Calculated properties

At the r²SCAN+rVV10 level, Cu3GeO4 (space group Cmcm) shows a density of 5.08 g/cm³, an energy above competing phases of 145 meV/atom and a cohesive energy of 4.45 eV/atom. At the r²SCAN level, MnCo5Ga4 intermetallic (space group C2/m) shows a density of 8.88 g/cm³, an energy above competing phases of 2 meV/atom, a cohesive energy of 4.03 eV/atom and a states at Fermi level of 0.44 per eV per atom. According to r²SCAN, Os3Rh intermetallic (space group P-6m2) has a density of 20.03 g/cm³, an energy above competing phases of 16 meV/atom, a cohesive energy of 7.44 eV/atom and a states at Fermi level of 0.74 per eV per atom. At the r²SCAN+rVV10 level, CdZn3Se4 (cadmium zinc selenide) (space group P-43m) shows a density of 5.44 g/cm³, an energy above competing phases of 14 meV/atom and a cohesive energy of 2.94 eV/atom. According to r²SCAN+rVV10, GaAl2P3 (space group Cc) has a density of 2.95 g/cm³, an energy above competing phases of 3 meV/atom and a cohesive energy of 4.18 eV/atom. According to r²SCAN+rVV10, LaZn3In intermetallic (space group Cmme) has a density of 7.22 g/cm³, an energy above competing phases of 3 meV/atom, a cohesive energy of 2.83 eV/atom and a states at Fermi level of 0.41 per eV per atom. At the r²SCAN level, Zr4NbC4 (zirconium niobium carbide) (space group I4/m) shows a density of 6.62 g/cm³, an energy above competing phases of 64 meV/atom, a cohesive energy of 7.48 eV/atom and a states at Fermi level of 0.48 per eV per atom. According to r²SCAN, FeCr8Mo7F48 (iron chromium molybdenum fluoride) (space group R-3) has a density of 4.19 g/cm³, an energy above competing phases of 5 meV/atom and a cohesive energy of 4.64 eV/atom. At the r²SCAN+rVV10 level, Ni2MnSe3 (nickel manganese selenide) (space group P2_1/m) shows a density of 6.00 g/cm³, an energy above competing phases of 110 meV/atom, a cohesive energy of 4.00 eV/atom and a states at Fermi level of 0.53 per eV per atom. At the r²SCAN level, Cu2ZnAl (space group Pmm2) shows a density of 7.09 g/cm³, an energy above competing phases of 81 meV/atom, a cohesive energy of 3.32 eV/atom and a states at Fermi level of 0.27 per eV per atom. At the r²SCAN level, Ag8In intermetallic (space group I4/mmm) shows a density of 10.15 g/cm³, an energy above competing phases of 7 meV/atom, a cohesive energy of 2.84 eV/atom and a states at Fermi level of 0.26 per eV per atom. At the r²SCAN+rVV10 level, SrErF5 (strontium erbium fluoride) (space group P2_1/c) shows a density of 6.33 g/cm³ and an energy above competing phases of 69 meV/atom.